## ScAl2N3 (No. 8), uniaxially strained by +2.4% along [100]
GGA-PBE results
energy relative to the unstrained structure: 3.901 meV per atom
uniaxial stress σ (positive in tension): 4.475 GPa